formula & symmetry & theory & mean Y Bader volume [Å³] & mean In Bader volume [Å³] & mean Ga Bader volume [Å³] \\
\hline
Y2InGa9 & P4/mmm & DFT (r2SCAN) & 15.4 & 20.8 & 20.4 \\